Calculated properties

We ran r2SCAN on Pb2TeO5 (C2/c) and found that its effective mass of electrons along the crystallographic b axis is 0.41 m_e, its electron effective mass at 9° from the normal to the ab plane is 0.45 m_e and its effective mass of electrons at an angle of 9° to the crystallographic a axis is 0.75 m_e. When RbCoPuS3 (Cmcm, No. 63) is calculated with r2SCAN, the dNN(Co–S) is 2.26 Å, the dNN(Pu–S) is 2.72 Å and the dNN(Rb–S) is 3.34 Å. We ran r2SCAN on Ba2Cu2HfS5 (C2/m, No. 12) and found that its linear pressure coefficient of Eg is -36.7 meV/GPa, its theoretical band-gap deformation potential dE_g/d ln V is 2.19 eV, its theoretical dE_g^dir/d ln V is 1.69 eV and its bulk modulus under hydrostatic loading is 59.8 GPa. We ran r2SCAN+U on Sr3Fe2NbO9 (P-3m1, No. 164) and found that its electric field gradient Vzz at Fe is -0.32 ×10²¹ V/m², its asymmetry parameter of the electric field gradient at Fe is 0.00, its electric field gradient Vzz at Nb is -0.97 ×10²¹ V/m², its asymmetry parameter of the electric field gradient at Nb is 0.00, its modulus of the niobium nuclear quadrupole coupling e²Qq/h is 7.47 MHz and its highest nuclear quadrupole resonance frequency of niobium is 1.25 MHz. We ran r2SCAN on RhPtGa2 (P4/mmm, No. 123) and found that its ħω_p (intraband, unscreened) is 6.63 eV, its unscreened plasma energy (minimum over polarisation directions) is 5.16 eV, its lowest plasmon excitation energy is 18.71 eV, its αs (opaque sample) is 41 %, its daylight transmission at 10 nm thickness is 32 % and its hyperbolic spectral bandwidth Δ(ħω) is 0.00 eV. We ran r2SCAN+U shifted to the HSE06 gap on SrCaCoF6 (P-31c) and found that its ordinary refractive index at 589 nm is 1.46 and its refractive index at 589 nm for light polarized along c is 1.44. When ScAu2Al2 (P4/nmm, No. 129) is calculated with r2SCAN, the hyperbolic spectral bandwidth Δ(ħω) is 0.00 eV and the mean imaginary part of the interband dielectric function from 800 to 2500 nm is 27. We ran r2SCAN+rVV10 on the 119Sn Mössbauer spectrum of Tl2Sn3Cl8 (C2/m, No. 12) and found that its ⟨δ⟩ relative to CaSnO3 or SnO2 is 4.15 mm/s. When Ti4TaRh3 (P4/mmm, No. 123) is calculated with r2SCAN, the electric field gradient Vzz at Ta is 28.2 ×10²¹ V/m², the asymmetry parameter of the electric field gradient at Ta is 0.00, the modulus of the tantalum nuclear quadrupole coupling e²Qq/h is 2160 MHz and the highest nuclear quadrupole resonance frequency of tantalum is 463 MHz. When ReO2F3 (P21/c) is calculated with r2SCAN+rVV10, the dNN(Re–O) is 1.67 Å and the dNN(Re–F) is 1.83 Å. When CaPuCl6 (R-3) is calculated with r2SCAN+U, the formation energy relative to the convex hull is 7 meV per atom and the mass density is 3.53 g cm⁻³. We ran r2SCAN on MnPd4Sn (C2/m, No. 12) and found that its resistivity–mean free path product along the worst axis is 19.4 ×10⁻¹⁶ Ω m². We ran r2SCAN on orthorhombic Gd2TiO5 and found that its C11 is 197 GPa, its C12 is 90.9 GPa, its C13 is 102 GPa, its C22 is 245 GPa, its C23 is 118 GPa and its C33 is 225 GPa. When Hf6ZnSe2 (P-62m) is calculated with r2SCAN, the number of 5d electrons per hafnium atom in filled states is 3.3, the centre of gravity of the occupied Hf 5d states with respect to the Fermi energy is -2.26 eV, the number of 3d electrons per zinc atom in filled states is 9.9, the centre of gravity of the occupied Zn 3d states with respect to the Fermi energy is -7.80 eV, the number of 4p electrons per selenium atom in filled states is 4.3 and the centre of gravity of the occupied Se 4p states with respect to the Fermi energy is -6.17 eV. We ran r2SCAN on the 193Ir Mössbauer spectrum of Ni2RuIr (Cm, No. 8) and found that its isomer shift (IS) at the Ir site relative to Ir metal is 1.07 mm/s. When Cs2CoVSe4 (Fddd, No. 70) is calculated with HSE06, the theoretical smallest direct gap is 1.05 eV.